## wurtzite Zn0.67Mg0.33O with uncompensated vacancies on 2.08% of the O sites, stress-free, one quasi-random Zn32Mg16O47 cell, single domain
DFT-r2SCAN results
remark: the same calculation in r2SCAN+rVV10 missed its lab check
piezoelectric strain constant d33: 13.5 pm/V
piezoelectric strain constant d31: -6.2 pm/V
piezoelectric strain constant d15: -9.6 pm/V
d33,f (clamped film, along c): 7.01 pm/V

## wurtzite Al0.83Sc0.17N with Y on 8.33% of the cation sites, stress-free, one quasi-random Al36Sc8Y4N48 cell, single domain
DFT-PBEsol results
remark: the same calculation in r2SCAN+rVV10 missed its lab check
piezoelectric strain constant d33: 17.5 pm/V
piezoelectric strain constant d31: -6.7 pm/V
piezoelectric strain constant d15: -3.5 pm/V
d33,f (clamped film, along c): 10.14 pm/V

## polar orthorhombic (Pca21) ZrO2 with Y on 6.25% of the cation sites, Ge on 3.12% of the cation sites and compensating vacancies on 1.56% of the O sites, stress-free, one quasi-random Zr29Y2GeO63 cell, single domain, axis 1 the long one and 3 along the polarization as counted from fluorite
DFT-r2SCAN results
remark: not checked against measurements; functionals disagree widely
piezoelectric strain constant d33: -0.7 pm/V
d33,f (clamped film, along c): -2.29 pm/V

## polar orthorhombic (Pca21) ZrO2 with S on 3.12% of the anion sites, fully relaxed Zr32O62S2 supercell, single-domain, x_1 along the long axis and x_3 along P, with P referenced to fluorite
DFT (LDA) results
remark: not checked against measurements
piezoelectric strain constant d33: -4.3 pm/V
piezoelectric strain constant d31: 0.1 pm/V
piezoelectric strain constant d32: -3.2 pm/V
piezoelectric strain constant d15: -1.9 pm/V
piezoelectric strain constant d24: 9.7 pm/V
d33,f (clamped film, along c): -5.51 pm/V